Simulation summary

According to r2SCAN on r2SCAN+rVV10 geometries, a surface Ru atom (bonded to 9 Ru, and to Si of the adsorbate; level with the adsorbate-free surface's top heavy atom) beside reacted Si(nPr)Cl3 (split into C3H7Cl2Si (on Ru) and Cl (on Ru)) on uncovered (0001) face of ruthenium (adsorbed at an areal density of 0.99/nm²) (remark: other products may be lower) has a Bader charge of Ru (ground state) of -0.38 e and a Bader charge of Ru (with the core hole, counting its charge) of -0.66 e.

At the r2SCAN on r2SCAN+rVV10 geometries level, a surface Ru atom (bonded to 6 Al and 4 Ru, and to C of the adsorbate; 0.1 Å above the adsorbate-free surface's top heavy atom; one of 2 alike) beside reacted Cr(CO)6 (split into C5CrO5 (on Al and Ru) and CO (on Al and Ru)) on clean RuAl(110) (adsorbed at an areal density of 1.00/nm²) (remark: other products may be lower) shows a Bader charge of Ru (ground state) of -1.51 e, a Bader charge of Ru (with the core hole, counting its charge) of -1.38 e and a range of the initial-state Ru 3d5/2 shifts over the like atoms (highest less lowest) of 0.14 eV.

At the r²SCAN level, an additional ruthenium atom in an amorphous SiBCN matrix containing 8% hydrogen (charge state +1, averaged over the lowest-energy site in each cell) (remark: the glass is a bond-switching model; the guest binds to a flaw of the glass in some cells; charge or spin leaves the guest in some cells) shows a Bader charge of Ru of 0.26 e and a net spin moment of 1 μB.

According to r2SCAN+rVV10, one Ru atom on a free-standing 1H-MoSe₂ sheet with an isolated Mo vacancy (as adsorbed) has a Bader charge of Ru of 0.34 e, a Hirshfeld moment of Ru of 0.00 μB, a net spin moment of 0 μB, a shortest Ru-Se distance of 2.42 Å and a shortest Ru-Mo distance of 3.08 Å.

At the r²SCAN level, Ru_Ta at the (112) CTB in cubic Ta (space group Im3̄m) (after a lateral shift from the ideal structure) shows a Bader charge of Ru (on the site nearest the fault plane) of -1.39 e, a distance from Ru to its nearest atom (on the site nearest the fault plane) of 2.728 Å, a Bader charge of Ru (far from the fault) of -1.45 e, a distance from Ru to its nearest atom (far from the fault) of 2.792 Å and a relaxation volume (far from the fault) of -5.5 Å³.

According to r²SCAN, a Ru atom (bonded to 9 Ru at 2.55 to 2.75 Å; in the electrode's outer plane) in a stack of amorphous SiO2 between Ru(0001) electrodes with 1.1 more O per nm² (remark: one small model of the interface) has a Bader charge of Ru (ground state) of -0.01 e.

According to r2SCAN on r2SCAN+rVV10 geometries, a Ru atom (in C8H10O2Ru; bonded to 6 C, and to Pt of the surface) of the adsorbed product of the step Ru(dmbd)(CO)3 → Ru(dmbd)(CO)2* + CO* (dmbd = 2,3-dimethylbutadiene) on uncovered (111) face of platinum (adsorbed at an areal density of 0.94/nm²) (remark: the program warned about the relaxation's electronic state; the product may have lower forms) has a Bader charge of Ru (ground state) of 0.67 e, a Bader charge of Ru (with the core hole, counting its charge) of 0.28 e and an adsorbate's gain of Bader electrons with the core hole (which overstates the charge transfer) of 1.03.

At the r²SCAN level, a ruthenium-on-tantalum substitution in hexagonal tantalum nitride (TaN) (space group P6̄m2) shows a Bader charge of Ru of 0.34 e, a magnetic moment of Ru of 0.0 μB, a relaxation volume of -0.6 Å³, a shortest Ru-N distance of 2.17 Å and a shortest Ru-Ta distance of 2.69 Å.

At the r²SCAN level, interstitial Ru in amorphous Ta₂O₅ (charge state q = 0, arithmetic mean over cells) (remark: a learned potential made the glass) shows a Bader charge of Ru (at the transition state of migration) of 0.56 e, a net spin moment (at the transition state of migration) of 0 μB, a distance from Ru to its nearest atom (at the transition state of migration) of 1.98 Å and a strain energy of the glass (at the transition state of migration) of 2.47 eV.